[HSE06 on r2SCAN geometries] amorphous In-Ga oxide (In:Ga = 3:1), O atom (bonded to 3 In and 1 Ga; 2.54 Å from the defect) at an O vacancy holding one H (charge -1; as H on metal; the missing O was bonded to 3 In and 1 Ga; nearest metals Ga at 1.6 Å, In at 2.3 Å, In at 2.6 Å, In at 3.0 Å and In at 3.6 Å) (remark: such values missed their lab check; a learned potential made the glass; it may ionize in a larger cell; metals trap two of the electrons, and in HSE06 such forms are almost never as stable as charge +1): ¹⁷O QCC (C_Q) = -2.58 MHz
[DFT-r2SCAN] amorphous In2O3, O atom (bonded to 4 In; 3.65 Å from the defect) (the lower in coupling of 2 such) at an O vacancy (charge +2; the missing O was bonded to 3 In; nearest metals In at 2.2 Å, In at 2.6 Å, In at 2.7 Å, In at 3.4 Å and In at 3.7 Å) (remark: such values missed their lab check; a learned potential made the glass; includes a lasting rearrangement of the glass): ¹⁷O QCC (C_Q) = -2.54 MHz, asymmetry parameter η of the electric field gradient tensor = 0.81